Computed values

Q: What does rSCAN give for YGa2InN4 in Pmm2, no. 25?
A: The theoretical smallest direct gap is 0.386 eV.

Task: estimate the PBE+D3(BJ) result for Sb4As3I3 in C2/m, no. 12 (-2% isotropic strain within the (001) plane).
Answer: maximum distance from Sb to its first-shell neighbors 3.491 Å and strain component in the direction normal to (001) 2.628 %

Q: What does DFT-LDA give for Li2HfO3 in C2/m (+1% biaxial strain in the (001) plane)?
A: The theoretical smallest direct gap is 4.651 eV.

Q: What does DFT (PBEsol) give for Bi2MoO6 in Cmce, no. 64?
A: The maximum distance from Mo to its first-shell neighbors is 1.924 Å.